Computed values

* monoclinic Ga2O3, Cl_O-Zn_Ga pair, charge +1, spin 1/2, on the Ga site with 4 O at a mean 1.84 Å and the O site with 3 Ga at a mean 1.91 Å, about C1 symmetry, nucleus: Ga with 4 O at 1.82 to 1.90 Å, 1.9 Å from the atom with the most spin: HSE06 ⁶⁹Ga nuclear quadrupole coupling eQV_zz/h 29.3 MHz, quadrupolar asymmetry parameter ηQ 0.80, integrated spin magnetization in the atom's Voronoi volume -0.004 electrons, atomic s spin population ρs (PAW sphere) -0.003 electrons, net p-electron spin within the atom's projector augmented-wave sphere -0.007 electrons, integrated d spin density inside the atomic PAW sphere 0.003 electrons
* GaN, Cd_Ga-In_Ga pair, charge +1, spin 1, about C1 symmetry, nucleus: Ga with 4 N at 1.93 to 1.96 Å, 1.96 Å from the atom with the most spin: PBEsol on HSE06 geometries ⁶⁹Ga nuclear quadrupole coupling eQV_zz/h 9.35 MHz, integrated spin magnetization in the atom's Voronoi volume 0.002 electrons